[HSE06] Sr2Pb4Sb3As (Cm): mean atomic volume = 34 Å³/atom